Calculations on a fluorine-for-oxygen substitution in monoclinic hafnia (C1-symmetric defect at the 3-fold O site, q = +1) with PBEsol at r2SCAN's lattice yield a mean distance from F to 2 Hf neighbours (for the defect's F) of 2.169 Å.